compound  system  theory  remark  result
heavily thallium-doped silicon (Fd-3m, 3.12% of sites substituted, 1.5×10²¹ cm⁻³)  periodically repeated neutral dopants, lattice constants fixed at the undoped r2SCAN values, no SOC  r2SCAN  not checked against measurements  spectral weight kept by the unfolded band (at the Fermi surface) 59 %; share of the band on Tl (at the Fermi surface) 14 %; share of the band on the replaced atom before doping (at the Fermi surface) 3.1 %
3C-SiC (space group F-43m) doped with 3.0×10²¹ cm⁻³ Bi occupying 6.25% of the C sites  periodically repeated neutral dopants, lattice constants fixed at the undoped r2SCAN values, no SOC  LAK on r2SCAN geometries  not checked against measurements  spectral weight kept by the unfolded band (at the Fermi surface) 58 %; share of the band on Bi (at the Fermi surface) 10 %; share of the band on the replaced atom before doping (at the Fermi surface) 1.4 %
F-43m phase of SiGe with In-for-Ge substitution at 6.25% of the Ge positions (doping level 1.5×10²¹ cm⁻³)  chemically ordered alloy, periodic neutral impurities, r2SCAN lattice of the undoped host, spin-orbit coupling neglected  LAK on r2SCAN geometries  not checked against measurements  spectral weight kept by the unfolded band (at the Fermi surface) 68 %; share of the band on In (at the Fermi surface) 11 %; share of the band on the replaced atom before doping (at the Fermi surface) 3.6 %